Formula	Symmetry	System	Method	Remark	Result
amorphous In-Ga oxide (In:Ga = 1:1)	-	O atom (neighbours In at 2.16 Å (which has 6 O), In at 2.16 Å (6 O), In at 2.22 Å (5 O), In at 2.32 Å (4 O); 3.7 Å from the defect) at an O vacancy (charge 0; the missing O was bonded to 4 In; nearest metals In at 1.7 Å, In at 2.1 Å, In at 2.5 Å, In at 2.6 Å and Ga at 3.8 Å), 1 eV broadening, energy scale calibrated to ZnO's measured peak	r2SCAN with half a core hole	such values missed their lab check; a learned potential made the glass; includes a lasting rearrangement of the glass	photon energy at which the O K-edge absorption cross section first reaches 0.25 Mb 531.19 eV; spectral centroid E$_{c}$ of the oxygen K-edge absorption in the range 528 to 548 eV 538.40 eV; O K-edge XAS peak position (1st of 3 peaks) 533.3 eV; O K-edge NEXAFS peak energy (2nd peak out of 3) 536.0 eV; energy of the 3rd of 3 absorption maxima at the oxygen K edge 540.8 eV
(Zn, Ti) co-doped layered hexagonal AlN with 12.5% Zn and 12.5% Ti on the cation sites, layers held flat	-	stress-free, Al$_{36}$Zn$_{6}$Ti$_{6}$N$_{48}$ SQS supercell, one configuration	r2SCAN+rVV10	-	average Bader charge of Al 2.52 e; average Bader charge of Ti 2.06 e; average Bader charge of Zn 1.16 e; average Bader charge of N -2.29 e
reaction Ir(EtCp)(chd)* → Ir(cyclo[CH2CHCHCHCHCH])(EtCp)* + H* on Ir(211)	-	chd: 1,3-cyclohexadiene	r2SCAN+rVV10//rev-vdW-DF2	the same calculation in rev-vdW-DF2 missed its lab check; DFT didn't follow the whole path	activation energy from the adsorbed reactant 0.15 eV; transition-state energy referenced to the vapour-phase reactant -5.53 eV
adsorbed CH$_{2}$NC on Al/Ir-terminated IrAl(110)	-	-	rev-vdW-DF2	-	shortest adsorbate-to-substrate C–Ir bond distance 1.92 angstrom; shortest adsorbate-to-substrate C–Al bond distance 2.54 angstrom; r$_{max}$(C–N), adsorbate-internal bonds 1.46 angstrom; carbon–hydrogen bond length in the adsorbate 1.10 angstrom
the reaction N2H4* → NH2NH* + H* on Mo(110) precovered with 1.7 (CH3)3CN per nm²	-	1.75 nm² cell	r2SCAN+rVV10//rev-vdW-DF2	the same calculation in rev-vdW-DF2 missed its lab check on clean surfaces' barriers; any barrier to entering the layer is left out	transition-state energy referenced to the vapour-phase reactant -1.24 eV
Pd + Bi system (two neutral atoms in free space)	-	state: lowest found, energy reference: free atoms	scalar-relativistic MP2	not checked against measurements	V(r = 0.8 Å) 829.9 eV; V(r = 0.9 Å) 513.0 eV; V(r = 1 Å) 325.9 eV; V(r = 1.1 Å) 211.6 eV
86° asymmetric grain boundary (8 $\bar{9}$ 1 5)/(4 $\bar{3}$ $\bar{1}$ $\bar{1}$5) containing C solute atoms in close-packed hexagonal Ru	-	lowest-energy configuration found, 3.86 solute atoms/nm²	r2SCAN + Landauer transport	this method missed its lab check on pure metals' clean boundaries; the solute changed the boundary's structure	Δγ$_{GB}$ (specific resistance change from the clean GB) -0.019 fΩ m²; resistance-area product 0.795 fΩ m²; 1 − T̄ for electrons incident from the (8 $\bar{9}$ 1 5) grain (T̄ = mean transmission probability) 53.6 %; 1 − T̄ for electrons incident from the (4 $\bar{3}$ $\bar{1}$ $\bar{1}$5) grain (T̄ = mean transmission probability) 59.6 %; area-normalised Landauer conductance, G/A 0.7118 ×10¹⁵ S/m²
fragmentation of surface-bound SiH$_{3}$SiH$_{2}$SiH$_{2}$ into SiH$_{3}$SiH$_{2}$ and SiH$_{2}$ adsorbates on ZrSi$_{2}$(021) (Si as the terminating layer, unit cell edges c < a < b)	-	-	harmonic transition-state theory on optB88-vdW//rev-vdW-DF2	the same calculation in rev-vdW-DF2 missed its lab check on barriers	log10(k$_{f}$/s⁻¹) at 200 °C 5.6; log10(k$_{f}$/s⁻¹) at 300 °C 6.9; log10(k$_{f}$/s⁻¹) at 400 °C 7.8; lg(k$_{rev}$/s⁻¹) at 300 °C, site-normalised, unit coverages 3.4
Cl substituting for S beside an empty S site in the other S sublayer of an unsupported 2H-MoS$_{2}$ monolayer	-	-	r2SCAN+rVV10	-	favored charge state with the Fermi energy at the gap centre 0.00 e
amorphous HfO$_{2}$ surface with an OH density of 6.7 nm⁻²	-	reaction O-H* + HfCp(OMe)3 → O-Hf(C5H5)(OMe)2* + MeOH (HfCp(OMe)3 = (cyclopentadienyl)trimethoxohafnium) at a full inhibitor layer of bis(dimethylamino)dimethylsilane (bound by SiMe2(NMe2)2 + H* → SiC4H12N* + C2H7N; 1.7 per nm²), less one molecule per cell,, supercell area of 1.19 nm²	ωB97M-V//r2SCAN+rVV10	not checked against measurements; one patch of a glass that a learned potential made	saddle-point energy relative to the isolated reactants -1.72 eV; reaction barrier from the adsorbed state 0.51 eV; increase in TS energy caused by the inhibitor, relative to the uninhibited surface, each at its best site 0.34 eV; reaction energy from the separated reactants to the adsorbed products -1.76 eV; overall reaction energy, separated reactants to separated products -1.73 eV
bare RuAl(110)	-	C atom (bonded to 3 H and Al) of intact adsorbed AlMe2(OiPr), coverage 1.00 per nm²	r2SCAN+rVV10	at best metastable, as a reacted form is lower	shortest C–H bond length 1.09 angstrom; maximum bond distance r$_{max}$(C–H) 1.10 angstrom; bond length d(C-Al) 1.96 angstrom; height above the topmost non-hydrogen atom of the adsorbate-free surface 3.7 angstrom
amorphous SiO$_{2}$ surface with an OH density of 4.1 nm⁻²	-	hexafluoroacetylacetone (enol) adsorbed, 1.45 nm² slab cell, gas phase at 10 Pa	transition-state theory on r2SCAN+rVV10	not checked against measurements; one patch of a glass that a learned potential made; the slab has a lower form	log10 θ$_{mol}$,eq (fractional, non-reactive) at 250 °C -6.3
Ga$_{2}$O$_{3}$ (amorphous)	-	O atom (bonded to 3 Ga at 1.84 to 2.04 Å), quenched, defect-free, sample ID 1	r²SCAN	such values missed their lab check; a learned potential made the glass	oxygen-17 quadrupolar coupling C_Q 6.30 MHz; electric-field-gradient (EFG) asymmetry η 0.05
gaseous RuS3⁻	-	doublet, anion of: ruthenium trisulfide	PBE0-D3(BJ)//ωB97X-D3(BJ)	-	E$_{el}$(quartet) − E$_{el}$(doublet) 0.09 eV
bare tungsten(110)	-	reaction HfCl4 → HfCl3* + Cl* at a full inhibitor layer of trichloro(propyl)silane (bound by Si(nPr)Cl3 → SiC3H7* + 3 Cl*; 1.3 per nm²), supercell area of 1.48 nm²	rev-vdW-DF2//r2SCAN+rVV10	not checked against measurements; from a constrained structure, not a true saddle; the inhibitors move aside, over an unknown barrier	saddle-point energy relative to the isolated reactants -1.40 eV; increase in TS energy caused by the inhibitor, relative to the uninhibited surface, each at its best site 1.22 eV
wurtzite GaN	P63mc	vacancy of Ga next to interstitial F, charge +1, spin 3/2, about C3v symmetry, nucleus: Ga with 4 N at 1.92 to 1.94 Å, 1.92 Å from the atom with the most spin, mean of 6 alike	DD-PBE0 on HSE06 geometries	a state with opposed spins is lower; the ground state is unsure; the isotropic part lacks core polarization	isotropic hf interaction constant a of ⁶⁹Ga -34.0 MHz; ⁶⁹Ga anisotropic hyperfine parameter b (A∥ = a + 2b) 0.37 MHz